Simulation summary

## rhombohedral MnIn4SnSe8 [R3m, no. 160]
r2SCAN+rVV10 results
Fermi-level DOS including spin-orbit effects: 0.08 per eV per atom

## PtCu6Ga2 [C2/c]
r²SCAN results
Fermi-level DOS including spin-orbit effects: 0.30 per eV per atom

## cubic HfNb2 [Fd-3m, no. 227]
r²SCAN results
Fermi-level DOS including spin-orbit effects: 1.94 per eV per atom
SOC-corrected cohesive energy: 6.19 eV/atom

## Sr2Pd4InBi3 [P-4m2]
r2SCAN+rVV10 results
Fermi-level DOS including spin-orbit effects: 0.51 per eV per atom

## Hf5CuPb3 [P63/mcm]
r²SCAN results
Fermi-level DOS including spin-orbit effects: 0.69 per eV per atom

## tetragonal PdInSb [P4_2/mmc, no. 131]
r²SCAN results
Fermi-level DOS including spin-orbit effects: 0.32 per eV per atom

## trigonal Nb3V8W [P3m1, no. 156]
r²SCAN results
Fermi-level DOS including spin-orbit effects: 0.62 per eV per atom
SOC-corrected cohesive energy: 5.37 eV/atom

## hexagonal Sr3PtAl3Ge2 [P-62m, no. 189]
r²SCAN results
Fermi-level DOS including spin-orbit effects: 0.39 per eV per atom

## MgPd7Pt4 [P-1]
r²SCAN results
Fermi-level DOS including spin-orbit effects: 1.38 per eV per atom

## orthorhombic TaFeSi [Cmcm, no. 63]
r²SCAN results
Fermi-level DOS including spin-orbit effects: 0.46 per eV per atom
SOC-corrected cohesive energy: 6.08 eV/atom

## La2InSb4 [P-4m2]
r2SCAN+rVV10 results
Fermi-level DOS including spin-orbit effects: 0.26 per eV per atom

## Mn3Pd4Sn [I4/mmm]
r²SCAN results
Fermi-level DOS including spin-orbit effects: 0.32 per eV per atom